At the PBE level, C1 Ge1 Pb2 (P3m1) shows an average DOS within approximately ±0.2 eV of the Fermi level of 0.436 states/eV per atom.
According to PBE, Ga1 Li1 (Fd-3m) (remark: doubtful) has an average DOS within approximately ±0.2 eV of the Fermi level of 0.146 states/eV per atom.
At the LDA level, Fe2 Ni1 Pt1 (P2/m) shows an average DOS within approximately ±0.2 eV of the Fermi level of 0.949 states/eV per atom, a spin polarization near the Fermi level of -44.25 % and a max. atomic spin moment m_s of 2.752 μ_B.
According to LDA (VWN), Cu1 Ge1 S5 Sb2 (P3m1) (-0.5% (0001) biaxial strain) has an average DOS within approximately ±0.2 eV of the Fermi level of 0.454 states/eV per atom.
At the r2SCAN level, Ge1 Pb3 Sn2 (P3m1) shows an average DOS within approximately ±0.2 eV of the Fermi level of 0.175 states/eV per atom.
According to LAK, TiNbAlC (P-6m2) has an average DOS within approximately ±0.2 eV of the Fermi level of 0.315 states/eV per atom.
At the PBE level, Ag1 Au2 (Immm) (-3% (001) biaxial strain) shows an average DOS within approximately ±0.2 eV of the Fermi level of 0.277 states/eV per atom and an average electron speed at the Fermi level of 11.85 10⁵ m/s.
According to PBEsol, L21 VFe2Al (-1.5% [001] uniaxial strain) (remark: doubtful) has an average DOS within approximately ±0.2 eV of the Fermi level of 0.098 states/eV per atom.
At the WC level, ZrPt3Si4 (Pm) (+3% biaxial strain in the (001) plane, other dimensions held) shows an average DOS within approximately ±0.2 eV of the Fermi level of 0.506 states/eV per atom.
At the PBE level, bcc Fe (uniaxial ε_[001] = +2.4%, ε_⊥ = 0) shows an average DOS within approximately ±0.2 eV of the Fermi level of 0.945 states/eV per atom, an average electron speed at the Fermi level of 4.091 10⁵ m/s, a spin polarization near the Fermi level of 46.80 % and a max. atomic spin moment m_s of 2.168 μ_B. Measurements on unstrained Fe (bcc, Im-3m) find an ordered moment of 2.22 μB (for Fe, polarised neutron diffraction).
According to r2SCAN, rocksalt SnP (Fm-3m) (-4.5% [001] uniaxial strain) has an average DOS within approximately ±0.2 eV of the Fermi level of 0.324 states/eV per atom and an applied uniaxial stress (σ > 0 for tension) of -10.10 GPa.
According to PBE, Se1 Sn1 Te1 (P3m1) (+2% (0001) biaxial strain) has an average DOS within approximately ±0.2 eV of the Fermi level of 0.523 states/eV per atom and an average electron speed at the Fermi level of 7.548 10⁵ m/s.
According to PBEsol, Co5 Pd3 (Pm) has an average DOS within approximately ±0.2 eV of the Fermi level of 0.876 states/eV per atom, a spin polarization near the Fermi level of -63.11 % and a max. atomic spin moment m_s of 1.820 μ_B.
According to PBE, Cd1 Hg1 S2 (P4/mmm) has an average DOS within approximately ±0.2 eV of the Fermi level of 0.262 states/eV per atom, an average electron speed at the Fermi level of 4.862 10⁵ m/s, a modulus of rigidity (Hill average) of 24.10 GPa, an E_VRH of 64.80 GPa, a second-order elastic constant C11 of 104.7 GPa and a second-order elastic constant C12 of 48.29 GPa.
At the PBE level, Pt1 Ru2 (P-3m1) (using the Ru2Co cell parameters) shows an average DOS within approximately ±0.2 eV of the Fermi level of 0.915 states/eV per atom, an average electron speed at the Fermi level of 5.679 10⁵ m/s, a Drude ħω_p (rms average over x, y and z) of 8.563 eV, an intraband plasma energy for polarisation parallel to the basal plane of 9.419 eV, a directionally averaged resistivity–mean free path product of 4.444 10⁻¹⁶ Ω m² and a (ρλ)_ab of 3.627 10⁻¹⁶ Ω m².
According to PBE, Cu1 O3 Sr2 (Immm) (-1.5% [010] uniaxial strain) has an average DOS within approximately ±0.2 eV of the Fermi level of 0.125 states/eV per atom and a total energy per atom referenced to zero strain of 1.701 meV per atom.
At the AM05 level, Au1 Ni1 Sn2 (P-6m2) (-3.6% (0001) biaxial strain) shows an average DOS within approximately ±0.2 eV of the Fermi level of 0.355 states/eV per atom, a total energy per atom referenced to zero strain of 25.27 meV per atom and a mean in-plane stress σ_∥ (positive = tensile) of -5.622 GPa.
At the PBEsol level, AgAuSn (I4/mmm) shows an average DOS within approximately ±0.2 eV of the Fermi level of 0.349 states/eV per atom.
At the PBEsol level, Al1 Ga1 P2 (Pmmn) (remark: doubtful) shows an average DOS within approximately ±0.2 eV of the Fermi level of 0.447 states/eV per atom.
According to PBE, ZrN (P63/mmc) (-2% uniaxial strain along [1-100]) has an average DOS within approximately ±0.2 eV of the Fermi level of 0.281 states/eV per atom, a total energy per atom referenced to zero strain of 6.624 meV per atom and an applied uniaxial stress (σ > 0 for tension) of -8.537 GPa.
At the PBE level, TaVS5 (I4mm) shows an average DOS within approximately ±0.2 eV of the Fermi level of 0.598 states/eV per atom.
At the PBE level, Cu1 S2 Ta1 (P63mc) (+1.5% (0001) biaxial strain) shows an average DOS within approximately ±0.2 eV of the Fermi level of 0.041 states/eV per atom, a total energy per atom referenced to zero strain of 4.207 meV per atom and a mean in-plane stress σ_∥ (positive = tensile) of 2.846 GPa.
At the r2SCAN+rVV10 level, Pb2BiPS6 (C2/m) (on the lattice of Pb2BiSbS6) (remark: doubtful) shows an average DOS within approximately ±0.2 eV of the Fermi level of 0.247 states/eV per atom.
At the r2SCAN level, B2 TiRu (Pm-3m) shows an average DOS within approximately ±0.2 eV of the Fermi level of 0.233 states/eV per atom and an average electron speed at the Fermi level of 6.959 10⁵ m/s.